formula; space group; system; method; energy of the H₂ dissociation transition state, optimised and evaluated with a machine-learned interatomic potential [eV]; MLIP molecular adsorption energy of H₂ (MLIP-relaxed structures) [eV]; machine-learned force field (MLFF) energy of side-by-side H₂ dissociation products at MLFF-optimized geometries [eV]
Zr3Sn2C2; P-3m1; (0001) surface; PET-MAD; 0.58; -0.19; -0.22
Ti5Sn3C3; R3m; (0001) surface; PET-MAD; 1.00; -0.12; 0.30